Crystal; Symmetry; System; Functional; Remark; Result; expt.
Ti3Ga7; C2/m; -; MACE-MPA-0 (machine-learned potential); without LO-TO splitting; top optical phonon 241 cm-1; -
Nb3W6Ta2Mo; Immm; at 1.5 GPa; HISS; -; volume 16.3 Å³/atom; -
SrPd5Ga2; Immm; +2.4% biaxial strain in the (100) plane, other dimensions held; r2SCAN+D3(BJ); -; density of states within about 0.2 eV of the Fermi level 0.300 states/eV per atom; -
SrIrNiBiSb; P4/nmm; -; PET-OMat-S (machine-learned potential); -; energy of formation -0.39 eV/atom; -
LaAgO3; Pm-3m; -; r2SCAN; -; volume 13.4 Å³/atom; -
wurtzite-kesterite Cu2ZnSiS4; -; -3% biaxial strain parallel to (001); PBEsol; -; "hole mass (harmonic mean over directions) 0.761 m_e; energy relative to the unstrained cell 16.16 meV/atom; mean in-plane stress, positive in tension -4.782 GPa"; -
BaAu3Si; P4/nmm; -; r2SCAN+rVV10; -; density of states within about 0.2 eV of the Fermi level 0.480 states/eV per atom; -
ScZrTaO6; P-31c; -; PBEsol; -; energy of formation -3.26 eV/atom; -
As2WTe3; P-3m1; -; r2SCAN+rVV10; -; energy of formation 0.38 eV/atom; -
NbW2Pt2Al4; C222; at 4 GPa; optB86b-vdW; doubtful: the average over energy may be far from the value at the Fermi level itself, and can even change the other way; density of states within about 0.2 eV of the Fermi level 0.689 states/eV per atom; -
GaBP2; R3m; -; PBEsol; -; bulk modulus 112 GPa; -
Hf5TaAg2; P-4m2; [001] axis strained uniaxially by +2.4%; r2SCAN; -; mean transverse strain -0.512 %; -
Pt6FeIr; P-3m1; fixed Rh6FeIr cell; r2SCAN; -; "mean distance to the nearest neighbour 2.634 Å; mean distance from the Pt site to its 12 nearest neighbours 2.691 Å"; -
C6H10F6N2Si; P2/c; at 8 GPa; LDA; -; hole mass (harmonic mean over directions) 2.745 m_e; -
Ni2In-type MnNiSi; -; at 6 GPa; PBEsol; -; change in volume -2.887 %; -
Ga7P4Sb3; R3m; -; r2SCAN; -; "lattice constant a 4.063 Å; lattice constant c 69.85 Å; density 4.875 g/cm³; mean distance to the nearest neighbour 2.429 Å"; -
Fe3Ni; Immm; at 8 GPa; BLYP; -; net moment 2.02 μB/atom; -
SnIBr2; C2/m; -; PBEsol+D3(BJ); -; computed smallest direct gap 2.055 eV; -
FeCo4Pd; P6/mmm; -; EAM (force field); -; "shear modulus (Hill average) 49.62 GPa; Young's modulus (Hill average) 135.9 GPa; elastic constant C11 281.4 GPa; elastic constant C12 150.7 GPa; elastic constant C13 92.68 GPa; elastic constant C33 327.8 GPa"; -
S; P3221; [0001] axis strained uniaxially by +1.5%; HSE06+D3; -; "lattice constant a 8.009 Å; lattice constant c 4.391 Å; density 1.964 g/cm³; mean distance to the nearest neighbour 2.048 Å; shortest distance from S to its first shell of neighbours 2.047 Å; longest distance from S to its first shell of neighbours 2.051 Å"; unstrained S (S8 molecular solid, Fddd): density 2.07 g/cm³ (298 K)
CsCl-type NpSe; -; -; HSE06; -; net moment 2.48 μB/atom; -
C8H7NSe2; P21; -; HISS; doubtful; hole mass (harmonic mean over directions) 2.272 m_e; -
K2PbSnGeS4; Cm; -; PET-MAD-S 1.6 (machine-learned potential); -; "shear modulus (Hill average) 11.24 GPa; Young's modulus (Hill average) 29.46 GPa; Poisson's ratio (Hill average) 0.310; longitudinal speed of sound in a polycrystal 3.153 km/s; transverse speed of sound in a polycrystal 1.654 km/s; elastic Debye temperature 183.2 K"; -
Hf2FeCo; P4/mmm; -; MACE-MPA-0 (machine-learned potential); -; bulk modulus 142 GPa; -
cubic pyrochlore Ca2Ta2O7; -; +1% biaxial strain parallel to (001); PBEsol; -; mean electron mass 0.70 m_e; -
InLaGe2O7; C2/m; -; MACE-MPA-0 (machine-learned potential); -; lowest optical phonon at the zone centre (negative if imaginary) 39.51 cm⁻¹; -
CsRbCd2SbP; P-3m1; on the lattice of CsRbZn2SbP; PBEsol; -; "elastic constant C33 46.32 GPa; elastic constant C44 13.57 GPa; Poisson's ratio (Hill average) 0.339; longitudinal speed of sound in a polycrystal 3.317 km/s; transverse speed of sound in a polycrystal 1.638 km/s; elastic Debye temperature 175.1 K"; -
Ta2W3Mo2; R-3m; -; PBEsol; without LO-TO splitting; top optical phonon 247 cm-1; -
YCo; Cmcm; -; PET-OMAD-S (machine-learned potential); -; volume 19.2 Å³/atom; -
Lu9ZnGa2; Cmmm; -; PBEsol; without LO-TO splitting; top optical phonon 153 cm-1; -
Sn2HgZn2Te5; R3m; -; r2SCAN; -; volume 35.8 Å³/atom; -
SrCaMg2Ag4; Pmm2; +1.2% biaxial strain in the (010) plane; r2SCAN; -; "longest distance from Ca to its first shell of neighbours 3.960 Å; strain normal to the (010) plane -1.030 %"; -